Simulation summary

compound, space group, system, theory, result
Mn2Au5, C2/m, "(112) surface, ending in Mn2Au5 over Mn2Au5", r2SCAN meta-GGA, outward relaxation of surface Mn atoms relative to the slab center -0.01 Å
BaMg2OsH8(001) surface, P4_2/mmc, "terminated by a half-occupied layer of BaH2, with H beneath", r2SCAN meta-GGA, outward relaxation of surface Ba atoms relative to the slab center -0.27 Å; outward relaxation of surface H atoms relative to the slab center 0.01 Å
zirconium tin carbide MAX phase(10-10) surface, P6_3/mmc, "terminated by Sn (out of Zr2Sn), with 2 Zr (out of Zr2Sn) and 2 C beneath", r2SCAN meta-GGA, outward relaxation of surface Sn atoms relative to the slab center 0.01 Å
Ca2NiO4(001) surface, I4/mmm, "O-terminated, with Ca beneath", r2SCAN meta-GGA, outward relaxation of surface O atoms relative to the slab center 0.01 Å